1. m-HfO2, Nb substituting for Hf, net charge -1, spin quantum number 1, approx. C1 local symmetry: DD-PBE0 on HSE06 geometries total spin population on the Hf atoms 0.10 electrons, total spin population on the Nb atoms 1.48 electrons, total spin population on the O atoms 0.42 electrons
2. zircon-type HfSiO4, N substituting for O complexed with a missing O atom, Q = +2, S = 1/2, point group ~Cs: DD-PBE0 on HSE06 geometries total spin population on the Hf atoms -0.02 electrons, total spin population on the N atoms 0.87 electrons, total spin population on the O atoms 0.13 electrons, total spin population on the Si atoms 0.01 electrons
3. HfZrO4 (Pc), vacancy of O next to a vacancy of O, polar orthorhombic phase, Hf and Zr in alternate (001) planes, charge +1, spin 1/2, on the O site with 1 Hf and 2 Zr at a mean 2.11 Å and the O site with 2 Hf and 2 Zr at a mean 2.19 Å, about C1 symmetry: r2SCAN on HSE06 geometries total spin population on the Hf atoms 0.22 electrons, total spin population on the O atoms 0.35 electrons, total spin population on the Zr atoms 0.43 electrons
4. diamond cubic Si (Fd-3m), interstitial Hf, charge 0, spin 1, about C3v symmetry: HSE06 (remark: the ground state is unsure; sensitive to the k-mesh) total spin population on the Hf atoms 0.51 electrons, total spin population on the Si atoms 1.50 electrons